DFT results

According to rev-vdW-DF2, gaseous WC4F6O4, the monomer of W2(O2CCF3)4 (from the crystal with space group P-1, 1 formula unit per primitive cell, hypothetical packing copied from the Mo analogue) has a harmonic wavenumber of the lowest-frequency vibrational mode of 6 cm⁻¹.
According to rev-vdW-DF2, gaseous Mo(C6H6)(CO)3 (of the crystal in space group P21/m, Z = 2 (primitive cell)) has a harmonic wavenumber of the lowest-frequency vibrational mode of 10 cm⁻¹.